Relaxed structures from a DFT study of interstitial O near the interface of amorphous Al2O3 on amorphous In3GaZn2O8

They can include metastable forms and reference structures, such as a clean host or a free molecule. Learned potentials proposed many of the starting structures, and made any amorphous part.

A periodic cell (Al52Ga10In30O159Zn20, charge -1, net moment 1 μB), relaxed in r2SCAN:
271
Lattice="11 0 0 0 11 0 0 0 26.1985" pbc="T T T"
O 7.519 9.471 0.244
O 0.323 10.07 0.19
In 8.252 3.512 0.372
In 2.554 3.765 0.629
O 5.548 7.173 0.638
Zn 6.885 0.231 0.786
Zn 3.569 0.355 0.751
O 9.211 5.183 1.022
Ga 5.738 5.28 1.045
O 5.964 3.195 1.143
In 3.462 7.463 1.08
O 1.302 7.73 1.133
In 9.373 9.091 1.088
O 3.858 5.227 1.415
In 0.084 6.024 1.409
Zn 0.05 2.426 1.601
O 9.18 2.247 1.715
O 3.27 9.688 1.725
O 3.3 2.044 1.908
Zn 1.331 9.702 1.939
O 1.034 3.996 2.249
O 5.86 0.116 2.44
O 9.454 7.484 2.436
O 0.872 0.802 2.554
O 8.876 10.492 2.604
Zn 8.467 5.705 2.742
In 5.35 2.129 2.802
O 6.525 5.639 2.77
O 3.919 7.286 3.146
Zn 4.166 5.209 3.418
Ga 10.36 0.087 3.507
Ga 2.359 1.535 3.466
Zn 8.892 2.711 3.551
O 0.593 6.521 3.622
O 0.282 9.439 3.65
In 4.302 9.458 3.556
O 7.174 1.961 3.957
O 9.463 4.492 4.035
O 4.742 3.538 4.213
Ga 10.212 7.734 4.153
O 6.178 8.918 4.191
In 7.299 10.693 4.181
O 3.563 0.367 4.284
In 0.683 4.449 4.312
Zn 2.332 7.135 4.313
O 10.034 1.463 4.629
In 6.475 6.895 4.607
O 2.7 5.299 4.828
O 1.793 2.587 4.869
O 8.578 7.132 5.062
O 2.995 8.719 5.256
Zn 1.223 9.485 5.401
In 6.356 2.869 5.659
O 6.896 4.988 5.702
O 8.839 10.133 5.662
O 10.881 8.1 5.928
O 6.381 0.467 6.013
Zn 4.354 0.481 6.057
In 9.008 4.963 6.102
In 3.197 3.891 6.19
O 0.162 4.864 6.302
O 5.246 6.966 6.321
In 9.209 1.011 6.54
Zn 1.219 1.599 6.513
O 4.551 2.36 6.605
O 8.161 2.935 6.79
O 1.141 10.67 6.878
In 8.914 8.394 6.95
Zn 0.437 6.574 7.086
In 3.945 8.262 7.177
O 10.646 2.102 7.449
Zn 5.935 5.488 7.351
O 4.337 10.308 7.637
O 2.185 2.827 7.726
O 9.408 6.396 7.694
O 1.845 7.759 7.883
In 6.498 10.759 8.046
O 4.245 4.718 8.078
O 7.233 8.742 8.163
Ga 0.95 9.459 8.231
O 8.447 0.545 8.479
In 4.061 2.545 8.703
O 10.227 9.077 8.828
O 6.024 1.732 8.891
In 7.86 2.784 8.916
O 6.909 4.83 8.95
In 0.429 2.997 9.094
Zn 8.695 5.629 9.327
O 4.421 8.066 9.318
O 9.529 3.878 9.802
Zn 2.345 7.505 9.835
O 1.842 9.658 9.836
In 3.97 10.12 9.895
O 3.295 1.099 10.034
In 4.934 5.189 10.074
In 6.64 8.258 10.155
O 6.08 10.332 10.226
In 9.281 0.117 10.346
O 10.916 1.324 10.342
O 1.865 3.66 10.403
Ga 10.236 8.053 10.427
O 8.584 7.192 10.531
Zn 1.526 0.403 10.712
O 4.71 3.235 10.691
O 0.62 6.903 10.671
Zn 6.025 1.562 10.924
O 8.012 1.753 10.944
O 3.264 6.259 11.031
O 6.085 6.463 11.243
Ga 3.11 2.656 11.565
O 9.96 9.519 11.618
In 1.514 5.218 11.8
In 9.344 3.054 11.962
O 3.611 9.498 12.028
O 2.108 1.28 12.339
Zn 7.968 6.317 12.261
In 4.489 7.459 12.29
O 6.192 8.703 12.521
O 5.151 1.297 12.65
O 10.885 4.266 12.671
O 2.968 4.03 12.794
O 8.01 4.498 12.756
Zn 5.282 10.4 12.839
O 10.02 1.403 13.219
Ga 9.927 8.944 13.43
O 8.58 7.682 13.515
Ga 0.837 1.41 13.611
In 2.296 9.249 13.658
O 0.507 8.077 13.868
O 3.416 7.472 13.995
Ga 5.773 2.072 14.183
O 5.653 3.917 14.324
O 7.594 2.272 14.386
Al 7.54 4.123 14.43
Zn 3.748 4.487 14.395
Al 10.998 4.306 14.454
In 7.006 8.565 14.511
O 1.202 10.826 14.493
O 6.207 10.464 14.642
O 0.854 2.762 14.812
O 1.422 5.369 14.75
O 9.955 5.775 14.88
O 9.372 9.976 14.887
In 9.171 1.151 15.205
O 9.332 3.794 15.295
Al 0.54 6.893 15.272
O 7.308 5.653 15.437
O 3.053 9.405 15.676
O 5.2 1.582 15.931
O 3.994 5.788 15.892
Al 3.595 7.646 15.866
O 5.574 7.672 15.865
Al 8.854 6.396 16.191
Al 1.792 10.536 16.197
Al 6.104 0.086 16.269
O 2.961 3.516 16.269
Al 5.716 5.818 16.338
O 1.907 7.067 16.432
O 10.28 7.521 16.408
Al 2.255 5.22 16.49
Al 9.696 9.16 16.479
Al 1.216 2.596 16.576
O 8.008 8.317 16.558
O 7.813 0.333 16.778
O 2.136 1.119 16.814
O 10.379 1.931 16.839
Al 4.476 2.888 16.944
O 0.524 4.274 17.015
O 0.254 9.946 16.963
Al 9.706 3.596 17.24
O 5.674 4.185 17.224
O 5.465 9.86 17.359
Al 6.421 8.25 17.451
O 8.846 5.212 17.578
O 7.972 2.889 17.758
O 6.542 6.424 17.935
O 3.917 7.779 17.857
Al 7.217 4.469 18.076
O 2.582 10.275 18.245
Al 7.878 1.24 18.305
O 2.466 5.29 18.312
Al 4.069 9.431 18.34
O 4.178 2.048 18.447
Al 0.814 9.671 18.643
Al 2.539 1.136 18.674
O 1.395 2.563 18.694
Al 2.616 6.967 18.765
Al 1.035 4.389 18.963
O 6.428 0.632 19.147
O 10.147 3.513 19.116
O 1.277 8.051 19.135
O 6.761 8.575 19.205
O 10.074 9.141 19.184
O 9.256 0.91 19.365
Al 10.824 1.872 19.433
O 0.01 5.787 19.418
O 0.734 0.23 19.543
Al 7.15 6.838 19.649
O 7.419 4.774 19.838
Al 9.384 5.064 19.84
Al 10.608 7.476 19.829
Al 5.038 1.591 19.95
O 8.867 6.845 19.959
O 4.491 9.42 20.131
Al 9.43 10.379 20.234
Al 6.335 10.033 20.257
O 3.303 0.939 20.398
O 3.359 6.817 20.421
O 1.803 4.306 20.807
O 5.873 6.444 20.847
O 5.857 2.883 20.952
O 7.923 10.217 21.05
O 0.388 1.938 21.211
Al 4.74 7.806 21.219
Al 6.083 4.69 21.276
Al 0.9 0.23 21.414
O 5.528 0.416 21.376
Al 2.875 5.53 21.516
O 2.036 9.867 21.538
Al 3.747 10.54 21.458
O 9.751 4.686 21.564
O 0.055 7.499 21.568
O 10.366 10.425 21.71
Al 1.323 3.129 22.02
O 6.087 8.82 21.959
O 4.294 4.633 22.165
Al 6.446 1.737 22.276
Al 1.629 8.173 22.325
Al 0.021 5.797 22.432
O 3.555 8.239 22.546
Al 7.489 9.585 22.633
O 8.115 2.301 22.666
O 1.801 6.314 22.69
O 7.122 4.872 22.804
Al 8.767 4.106 22.923
O 2.708 2.449 22.98
O 0.565 4.062 23.269
O 3.927 10.931 23.28
O 0.957 0.444 23.419
Al 10.396 10.009 23.401
Al 4.082 3.454 23.48
O 8.915 8.917 23.457
O 6.984 0.095 23.566
O 5.53 2.429 23.668
O 9.772 5.918 23.727
O 0.684 8.809 23.834
Al 2.595 0.892 23.851
O 4.935 6.417 24.138
Al 8.466 1.479 24.227
Al 6.496 5.759 24.222
Al 4.076 7.894 24.176
Al 5.356 10.799 24.329
Al 9.19 7.396 24.395
O 9.774 0.321 24.55
O 9.288 3.386 24.569
O 7.495 7.118 24.827
O 5.318 9.093 24.802
Al 0.028 3.858 24.912
Al 0.479 0.614 25.332
O 3.961 3.412 25.277
O 2.759 8.045 25.326
O 2.304 0.647 25.535
O 7.415 1.79 25.64
Al 5.642 2.607 25.572
O 6.56 4.604 25.569
Al 0.962 8.411 25.597
O 5.144 0.77 25.811
O 0.392 2.338 25.832
O 10.201 7.774 25.791
Al 6.489 8.212 25.811
O 0.978 4.951 25.938

A periodic cell (Al52Ga10In30O159Zn20, charge -1, net moment 1 μB), relaxed in r2SCAN:
271
Lattice="11 0 0 0 11 0 0 0 26.1985" pbc="T T T"
O 7.511 9.456 0.248
O 0.359 10.114 0.183
In 8.303 3.507 0.296
In 2.545 3.766 0.611
O 5.561 7.134 0.619
Zn 6.862 0.209 0.808
Zn 3.55 0.373 0.752
Ga 5.742 5.244 1.047
O 9.233 5.186 1.004
O 5.951 3.182 1.138
In 3.476 7.457 1.078
O 1.32 7.755 1.146
In 9.369 9.115 1.116
O 3.858 5.218 1.415
In 0.096 6.047 1.412
Zn 0.04 2.457 1.571
O 9.169 2.262 1.699
O 3.277 9.699 1.717
O 3.297 2.055 1.909
Zn 1.336 9.725 1.938
O 1.033 4.006 2.248
O 9.437 7.491 2.45
O 5.847 0.114 2.459
O 0.863 0.828 2.545
O 8.864 10.52 2.606
Zn 8.468 5.696 2.715
In 5.344 2.135 2.807
O 6.528 5.626 2.769
O 3.927 7.291 3.143
Zn 4.156 5.208 3.414
Ga 10.359 0.112 3.5
Ga 2.35 1.55 3.463
Zn 8.877 2.724 3.533
O 0.589 6.532 3.622
O 0.272 9.459 3.644
In 4.304 9.469 3.551
O 7.167 1.965 3.959
O 9.456 4.5 4.029
O 4.734 3.543 4.22
Ga 10.203 7.738 4.159
O 6.178 8.918 4.188
In 7.293 10.697 4.192
O 3.546 0.373 4.285
In 0.675 4.454 4.307
Zn 2.333 7.143 4.304
O 10.02 1.48 4.625
In 6.473 6.893 4.598
O 2.693 5.307 4.826
O 1.786 2.595 4.871
O 8.572 7.138 5.077
O 2.993 8.725 5.249
Zn 1.221 9.493 5.39
In 6.352 2.872 5.663
O 6.89 4.989 5.701
O 8.832 10.139 5.668
O 10.879 8.11 5.927
O 6.37 0.471 6.015
Zn 4.343 0.485 6.056
In 9.001 4.974 6.096
In 3.194 3.894 6.183
O 0.153 4.869 6.296
O 5.247 6.973 6.319
In 9.204 1.02 6.535
Zn 1.219 1.602 6.513
O 4.544 2.362 6.607
O 8.159 2.94 6.792
O 1.15 10.672 6.875
In 8.909 8.398 6.953
Zn 0.433 6.579 7.08
In 3.942 8.265 7.171
Zn 5.932 5.494 7.349
O 10.647 2.09 7.457
O 4.332 10.31 7.637
O 2.18 2.836 7.725
O 9.409 6.402 7.697
O 1.842 7.762 7.88
In 6.491 10.762 8.047
O 4.243 4.721 8.077
O 7.23 8.748 8.171
Ga 0.949 9.462 8.226
O 8.441 0.548 8.475
In 4.055 2.55 8.703
O 10.225 9.087 8.83
O 6.019 1.736 8.89
In 7.857 2.786 8.916
O 6.907 4.832 8.948
In 0.427 3.001 9.093
Zn 8.693 5.631 9.325
O 4.414 8.069 9.318
O 9.527 3.88 9.8
Zn 2.347 7.503 9.83
O 1.835 9.664 9.835
In 3.962 10.123 9.892
O 3.289 1.103 10.034
In 4.935 5.188 10.072
In 6.638 8.262 10.159
O 6.071 10.336 10.229
In 9.282 0.113 10.334
O 10.907 1.336 10.355
O 1.866 3.658 10.402
Ga 10.237 8.053 10.424
O 8.584 7.193 10.532
Zn 1.519 0.407 10.712
O 4.708 3.236 10.692
O 0.622 6.904 10.668
Zn 6.024 1.56 10.921
O 8.011 1.749 10.942
O 3.264 6.255 11.03
O 6.085 6.462 11.242
Ga 3.109 2.652 11.565
O 9.961 9.519 11.617
In 1.514 5.215 11.794
In 9.35 3.046 11.956
O 3.609 9.495 12.027
O 2.107 1.277 12.341
Zn 7.97 6.311 12.258
In 4.487 7.457 12.286
O 6.193 8.701 12.517
O 5.149 1.296 12.648
O 10.89 4.258 12.669
O 2.963 4.027 12.796
O 8.014 4.492 12.754
Zn 5.284 10.399 12.832
O 10.02 1.402 13.227
Ga 9.927 8.942 13.427
O 8.581 7.678 13.514
Ga 0.837 1.406 13.615
In 2.296 9.244 13.656
O 0.507 8.072 13.868
O 3.418 7.466 13.994
Ga 5.772 2.07 14.18
O 5.652 3.914 14.324
O 7.592 2.267 14.39
Al 7.542 4.117 14.428
Zn 3.749 4.488 14.391
Al 10.997 4.297 14.452
In 7.005 8.559 14.507
O 1.199 10.819 14.494
O 6.206 10.457 14.638
O 0.849 2.754 14.821
O 1.42 5.359 14.759
O 9.955 5.768 14.873
O 9.373 9.974 14.884
In 9.172 1.151 15.209
O 9.333 3.786 15.297
Al 0.542 6.887 15.271
O 7.307 5.648 15.432
O 3.053 9.4 15.674
O 5.199 1.577 15.927
O 3.996 5.781 15.892
Al 3.597 7.641 15.863
O 5.577 7.666 15.864
Al 8.855 6.386 16.185
Al 1.788 10.526 16.197
Al 6.104 0.081 16.263
O 2.958 3.51 16.274
Al 5.719 5.811 16.338
O 1.91 7.063 16.431
O 10.28 7.513 16.406
Al 2.256 5.214 16.49
Al 9.696 9.151 16.47
Al 1.214 2.59 16.585
O 8.009 8.315 16.555
O 7.811 0.33 16.779
O 2.129 1.109 16.816
O 10.377 1.926 16.855
Al 4.477 2.883 16.941
O 0.52 4.269 17.03
O 0.25 9.936 16.967
O 5.677 4.179 17.228
Al 9.706 3.595 17.251
Al 6.424 8.246 17.449
O 5.469 9.857 17.359
O 8.844 5.207 17.57
O 7.972 2.88 17.769
O 6.547 6.418 17.937
O 3.924 7.777 17.853
Al 7.223 4.463 18.078
O 2.581 10.262 18.246
Al 7.88 1.229 18.309
O 2.465 5.287 18.31
Al 4.074 9.427 18.34
O 4.175 2.033 18.438
Al 0.813 9.658 18.646
Al 2.534 1.121 18.671
O 1.394 2.555 18.695
Al 2.623 6.964 18.757
Al 1.04 4.382 18.969
O 10.14 3.507 19.14
O 1.279 8.036 19.132
O 6.432 0.617 19.16
O 6.773 8.571 19.203
O 10.081 9.13 19.202
O 9.255 0.898 19.373
Al 10.823 1.863 19.431
O 0.738 0.223 19.543
O 0.011 5.768 19.456
Al 7.161 6.835 19.647
O 7.428 4.761 19.844
Al 10.618 7.465 19.846
Al 5.031 1.569 19.934
Al 9.387 5.053 19.887
O 8.873 6.835 19.98
O 4.5 9.413 20.131
Al 9.433 10.368 20.245
Al 6.344 10.017 20.267
O 3.313 0.918 20.394
O 3.378 6.81 20.407
O 1.827 4.289 20.789
O 5.884 6.437 20.841
O 5.853 2.876 20.923
O 7.929 10.202 21.067
O 0.391 1.935 21.21
Al 4.747 7.794 21.213
Al 6.076 4.687 21.263
Al 0.901 0.227 21.416
O 5.53 0.403 21.393
Al 2.893 5.518 21.494
O 2.035 9.862 21.541
Al 3.745 10.519 21.468
O 9.72 4.69 21.631
O 0.075 7.492 21.577
O 10.371 10.421 21.718
O 6.098 8.797 21.949
Al 1.35 3.118 22.009
O 4.308 4.617 22.146
Al 6.401 1.751 22.241
Al 1.645 8.166 22.331
Al 0.064 5.794 22.466
O 3.574 8.248 22.542
Al 7.51 9.521 22.632
O 8.093 2.19 22.677
O 1.849 6.317 22.674
O 7.123 4.813 22.79
Al 8.71 3.94 22.877
O 2.736 2.43 22.951
O 0.63 4.074 23.251
O 3.922 10.913 23.296
O 0.959 0.445 23.426
Al 10.426 9.993 23.407
Al 4.088 3.452 23.475
O 8.946 8.891 23.454
O 6.996 0 23.62
O 5.532 2.411 23.659
O 0.713 8.806 23.844
Al 2.598 0.898 23.853
O 10.013 5.994 23.866
O 4.97 6.394 24.101
Al 8.329 1.242 24.206
Al 6.527 5.728 24.213
Al 4.085 7.856 24.169
Al 9.245 7.403 24.437
Al 5.34 10.752 24.35
O 9.276 3.511 24.535
O 9.766 0.285 24.55
O 7.534 7.088 24.814
O 5.324 9.05 24.803
Al 10.997 3.999 24.873
Al 0.464 0.673 25.326
O 3.97 3.413 25.266
O 2.775 8.028 25.325
O 2.296 0.738 25.543
O 7.413 1.764 25.632
Al 5.644 2.601 25.575
O 6.566 4.572 25.558
Al 0.98 8.438 25.614
O 5.141 0.752 25.811
O 0.339 2.411 25.795
O 10.207 7.838 25.846
Al 6.511 8.176 25.803
O 1.013 4.999 25.943

A periodic cell (Al52Ga10In30O159Zn20, net moment 2 μB), relaxed in r2SCAN:
271
Lattice="11 0 0 0 11 0 0 0 26.1985" pbc="T T T"
O 7.519 9.468 0.248
O 0.325 10.067 0.192
In 8.264 3.507 0.361
In 2.554 3.764 0.63
O 5.55 7.163 0.639
Zn 6.883 0.226 0.795
Zn 3.567 0.354 0.751
O 9.209 5.181 1.025
Ga 5.739 5.269 1.047
O 5.962 3.194 1.15
In 3.465 7.458 1.083
O 1.306 7.726 1.14
In 9.373 9.091 1.09
O 3.857 5.224 1.42
In 0.081 6.024 1.407
Zn 0.051 2.432 1.597
O 9.182 2.245 1.717
O 3.268 9.686 1.726
O 3.301 2.043 1.911
Zn 1.33 9.696 1.941
O 1.033 3.998 2.254
O 9.441 7.486 2.441
O 5.856 0.113 2.45
O 0.87 0.804 2.551
O 8.868 10.495 2.604
Zn 8.459 5.705 2.738
In 5.347 2.13 2.807
O 6.516 5.632 2.781
O 3.922 7.287 3.153
Zn 4.161 5.207 3.418
Ga 10.356 0.093 3.496
Ga 2.355 1.531 3.462
Zn 8.889 2.713 3.548
O 0.583 6.525 3.629
O 0.272 9.442 3.649
In 4.299 9.461 3.554
O 7.171 1.961 3.962
O 9.456 4.493 4.038
O 4.73 3.535 4.23
Ga 10.201 7.737 4.154
O 6.165 8.922 4.216
In 7.292 10.691 4.176
O 3.558 0.368 4.29
In 0.673 4.454 4.313
Zn 2.326 7.138 4.305
O 10.032 1.46 4.633
In 6.461 6.894 4.604
O 2.69 5.302 4.828
O 1.79 2.584 4.869
O 8.565 7.127 5.069
O 2.983 8.722 5.257
Zn 1.211 9.487 5.396
In 6.359 2.864 5.665
O 6.884 4.981 5.713
O 8.822 10.124 5.665
O 10.867 8.106 5.932
O 6.385 0.476 6.024
Zn 4.356 0.476 6.056
In 8.998 4.978 6.096
In 3.206 3.872 6.156
O 0.15 4.859 6.31
O 5.242 6.965 6.332
In 9.191 1.003 6.528
Zn 1.211 1.599 6.5
O 4.551 2.353 6.619
O 8.173 2.937 6.797
In 8.897 8.391 6.949
O 1.125 10.678 6.874
Zn 0.431 6.576 7.078
In 3.931 8.264 7.168
O 10.644 2.09 7.446
Zn 5.924 5.485 7.353
O 4.332 10.307 7.643
O 2.171 2.831 7.717
O 9.402 6.404 7.698
O 1.831 7.766 7.882
O 4.239 4.71 8.088
In 6.488 10.76 8.052
O 7.226 8.746 8.183
Ga 0.94 9.463 8.226
O 8.436 0.555 8.472
In 4.052 2.555 8.704
O 10.215 9.104 8.838
O 6.012 1.739 8.91
In 7.856 2.782 8.918
O 6.904 4.826 8.951
In 0.424 3.011 9.088
Zn 8.689 5.632 9.324
O 4.379 8.06 9.324
O 9.53 3.882 9.796
Zn 2.368 7.505 9.827
O 1.832 9.672 9.833
In 3.957 10.126 9.895
O 3.281 1.114 10.039
In 4.944 5.189 10.075
In 6.651 8.268 10.176
O 6.062 10.334 10.229
In 9.287 0.107 10.323
O 10.908 1.339 10.336
O 1.867 3.66 10.401
Ga 10.24 8.06 10.422
O 8.594 7.19 10.537
O 0.634 6.914 10.649
Zn 1.508 0.403 10.71
O 4.7 3.243 10.715
Zn 6.028 1.557 10.933
O 8.015 1.743 10.94
O 3.265 6.241 11.048
O 6.087 6.468 11.24
Ga 3.098 2.632 11.548
O 9.963 9.521 11.617
In 1.49 5.231 11.767
In 9.346 3.045 11.954
O 3.613 9.492 12.028
O 2.094 1.278 12.338
Zn 7.98 6.314 12.263
In 4.496 7.457 12.295
O 6.202 8.704 12.518
O 5.14 1.294 12.649
O 10.893 4.259 12.659
O 8.015 4.493 12.746
O 2.964 4.036 12.793
Zn 5.284 10.397 12.84
O 10.018 1.406 13.226
Ga 9.93 8.942 13.426
O 8.587 7.675 13.52
Ga 0.829 1.39 13.618
In 2.3 9.241 13.657
O 0.512 8.068 13.848
O 3.419 7.459 13.996
Ga 5.767 2.069 14.181
O 5.641 3.916 14.307
O 7.588 2.276 14.383
Al 7.531 4.122 14.417
Al 0.004 4.294 14.441
Zn 3.738 4.481 14.417
In 7.015 8.566 14.513
O 1.205 10.814 14.496
O 6.212 10.464 14.639
O 1.443 5.353 14.734
O 0.883 2.761 14.799
O 9.981 5.772 14.868
O 9.376 9.972 14.883
In 9.153 1.139 15.199
O 9.345 3.789 15.281
Al 0.54 6.892 15.253
O 7.316 5.65 15.423
O 3.058 9.396 15.672
O 5.202 1.579 15.928
O 4.003 5.787 15.901
Al 3.603 7.642 15.867
O 5.582 7.67 15.864
Al 8.865 6.392 16.177
Al 1.802 10.529 16.203
Al 6.104 0.082 16.269
O 2.977 3.518 16.257
Al 5.729 5.819 16.338
O 1.905 7.054 16.408
O 10.287 7.52 16.396
Al 2.263 5.217 16.503
Al 9.704 9.158 16.477
Al 1.226 2.59 16.572
O 8.017 8.317 16.554
O 7.814 0.331 16.776
O 2.148 1.118 16.808
O 10.389 1.935 16.807
Al 4.49 2.886 16.944
O 0.539 4.274 17.002
O 0.259 9.944 16.965
Al 9.714 3.595 17.235
O 5.69 4.181 17.214
O 5.469 9.854 17.358
Al 6.434 8.249 17.451
O 8.856 5.209 17.561
O 7.986 2.885 17.754
O 6.553 6.421 17.932
O 3.912 7.775 17.854
Al 7.23 4.465 18.072
O 2.587 10.27 18.237
Al 7.883 1.236 18.306
O 2.469 5.289 18.318
Al 4.076 9.425 18.343
O 4.184 2.05 18.446
Al 0.821 9.668 18.644
Al 2.548 1.131 18.672
O 1.4 2.558 18.686
Al 2.632 6.962 18.785
Al 1.046 4.379 18.974
O 6.433 0.628 19.146
O 10.16 3.51 19.111
O 1.282 8.041 19.128
O 6.772 8.572 19.204
O 10.082 9.136 19.183
O 9.268 0.904 19.357
Al 10.833 1.867 19.443
O 0.017 5.777 19.428
O 0.745 0.227 19.544
Al 7.158 6.834 19.649
O 7.433 4.769 19.834
Al 10.612 7.472 19.817
Al 5.045 1.588 19.948
Al 9.387 5.052 19.855
O 8.878 6.838 19.96
O 4.498 9.413 20.132
Al 9.435 10.374 20.234
Al 6.343 10.027 20.261
O 3.313 0.933 20.392
O 3.37 6.811 20.429
O 1.809 4.297 20.806
O 5.882 6.439 20.846
O 5.863 2.882 20.946
O 7.93 10.216 21.053
O 0.394 1.933 21.213
Al 4.752 7.801 21.229
Al 6.087 4.686 21.279
Al 0.907 0.224 21.419
O 5.535 0.413 21.377
Al 2.885 5.519 21.516
O 2.047 9.861 21.537
Al 3.757 10.539 21.459
O 9.753 4.67 21.574
O 0.071 7.487 21.559
O 10.376 10.41 21.707
Al 1.332 3.12 22.025
O 6.096 8.818 21.959
O 4.298 4.624 22.166
Al 6.442 1.74 22.272
Al 1.646 8.178 22.334
Al 0.024 5.777 22.447
O 3.562 8.232 22.553
Al 7.499 9.577 22.635
O 8.115 2.283 22.67
O 1.8 6.313 22.677
O 7.126 4.861 22.804
Al 8.76 4.075 22.924
O 2.715 2.44 22.98
O 0.581 4.063 23.271
O 3.934 10.925 23.282
O 0.961 0.435 23.416
Al 10.404 10.004 23.403
Al 4.086 3.448 23.486
O 8.925 8.909 23.455
O 6.996 0.084 23.579
O 5.534 2.422 23.67
O 9.79 5.926 23.734
O 0.691 8.8 23.832
Al 2.599 0.883 23.853
O 4.942 6.409 24.132
Al 8.438 1.43 24.224
Al 6.503 5.751 24.225
Al 4.084 7.885 24.183
Al 5.36 10.791 24.337
Al 9.195 7.394 24.404
O 9.777 0.31 24.55
O 9.292 3.393 24.568
O 7.5 7.112 24.83
O 5.322 9.085 24.806
Al 0.029 3.859 24.912
Al 0.478 0.612 25.336
O 3.964 3.408 25.28
O 2.761 8.034 25.327
O 2.303 0.643 25.536
O 7.416 1.782 25.646
Al 5.645 2.605 25.578
O 6.562 4.593 25.57
Al 0.965 8.407 25.602
O 5.145 0.765 25.816
O 0.393 2.337 25.831
O 10.205 7.772 25.8
Al 6.494 8.205 25.815
O 0.979 4.95 25.94
